First-principles data

low-density amorphous structure of InGaZnO₄ at 5.24 grams per cubic centimetre, 24 Ga atoms, quenched structure 1, no defects / LAK on r2SCAN geometries (remark: such values missed their lab check; a learned potential made the glass) / mean size of the quadrupole coupling C_Q of ⁷¹Ga (over all) 16.2 MHz / mean size of the quadrupole coupling C_Q of ⁷¹Ga (over the 20 bonded to 4 O) 16.3 MHz / mean size of the quadrupole coupling C_Q of ⁷¹Ga (over the 4 bonded to 5 O) 15.5 MHz